DFT results

bare Co(0001), ordered monolayer of the phosphonic acid C11H25O4P (R-PO(OH)2 → RPO3H* + ½ H2, R = 11-hydroxyundecyl), 3.81 molecules per nm², 1 per cell
functional: rev-vdW-DF2
remark: not checked against measurements; uncertain by about 0.2 μB
change in the ferromagnetic slab's spin moment on coating: 0.1 μB per molecule